DFT results

[PBE0-D3(BJ)//ωB97X-D3(BJ)] the reactant complex of the gas-phase reaction Zr(N(CH3)2)4 + HOSiH2OSiH2OH → Zr(OSiH2OSiH2OH)(N(CH3)2)3 + HN(CH3)2, singlet; second reactant: a molecular model of a pair of neighbouring silanols; surface modeled: silica (remark: not checked against measurements): relative enthalpy at 298 K (vs. separated reactants) = -77.3 kJ/mol
[ωB97M-V//ωB97X-D3(BJ)] product complex of the gas-phase ligand exchange Ir(acac)(cod) + AlH3 → IrH(cod) + AlH2(acac), singlet; acac: acetylacetonate, cod: 1,5-cyclooctadiene (remark: not checked against measurements): relative enthalpy at 298 K (vs. separated reactants) = -294.4 kJ/mol
[PW6B95-D3(BJ)//ωB97X-D3(BJ)] intermediate in the gas-phase exchange of ligands between TaI5 and Al(CH3)3 to give Ta(CH3)I4 and Al(CH3)2I, singlet state, old and new bonds both present (remark: not checked against measurements): relative enthalpy at 298 K (vs. separated reactants) = -72.5 kJ/mol
[PBE0-D3(BJ)//ωB97X-D3(BJ)] product complex for the gas-phase abstraction reaction IrCl3 + SiH3 → IrCl2 + SiH3Cl, quartet state (remark: not checked against measurements; strong spin-orbit coupling is left out): relative enthalpy at 298 K (vs. separated reactants) = -217.8 kJ/mol
[ωB97M-V//ωB97X-D3(BJ)] product complex of the gas-phase ligand exchange TaCl5 + Al(N(CH3)2)3 → Ta(N(CH3)2)Cl4 + Al(N(CH3)2)2Cl, spin-zero state (remark: not checked against measurements): relative enthalpy at 298 K (vs. separated reactants) = -233.4 kJ/mol
[ωB97M-V//ωB97X-D3(BJ)] reactant complex of the gas-phase oxidative addition Ir(acac)(CO) + H2 → IrH2(acac)(CO), singlet; acac: acetylacetonate (remark: not checked against measurements): relative enthalpy at 298 K (vs. separated reactants) = -1.6 kJ/mol
[r2SCAN-D4//ωB97X-D3(BJ)] an intermediate of the gas-phase ligand exchange Ru(MeCp)2 + AlH3 → RuH(MeCp) + AlH2(MeCp), singlet, with both the old and the new bonds (remark: not checked against measurements): relative enthalpy at 298 K (vs. separated reactants) = -40.5 kJ/mol
[PW6B95-D3(BJ)//ωB97X-D3(BJ)] MoO2Br···HBr product complex formed by gas-phase abstraction from MoO2Br2 by atomic hydrogen, in the doublet electronic state (remark: not checked against measurements): relative enthalpy at 298 K (vs. separated reactants) = -62.7 kJ/mol
[PW6B95-D3(BJ)//ωB97X-D3(BJ)] the reactant complex of the gas-phase ligand exchange TaF5 + Al(CH3)2Cl → TaClF4 + Al(CH3)2F, singlet (remark: not checked against measurements): relative enthalpy at 298 K (vs. separated reactants) = -97.2 kJ/mol
[ωB97M-V//ωB97X-D3(BJ)] intermediate species in the vapor-phase oxidative addition Pt(CH3)2 + SiH2Cl2 → Pt(SiH2Cl)(CH3)2Cl, singlet state, old and new bonds both present (remark: not checked against measurements): relative enthalpy at 298 K (vs. separated reactants) = -100.9 kJ/mol
[PW6B95-D3(BJ)//ωB97X-D3(BJ)] Nb(CH3)3Cl···HCl product complex formed by gas-phase abstraction from Nb(CH3)3Cl2 by atomic hydrogen, in the doublet electronic state (remark: not checked against measurements): relative enthalpy at 298 K (vs. separated reactants) = -51.5 kJ/mol
[r2SCAN-D4//ωB97X-D3(BJ)] reactant complex of the gas-phase abstraction Ru(EtCp)(dmpd) + OH → Ru(cyclo[C(CHCH3)CHCHCHCH])(dmpd) + H2O, doublet; dmpd: 2,4-dimethylpentadienyl (remark: not checked against measurements): relative enthalpy at 298 K (vs. separated reactants) = -63.4 kJ/mol